DFT (PBE) run on SnO, sheet, +1.2% uniaxial strain along a shortest lattice vector finished: electron affinity (EA) = 2.37 eV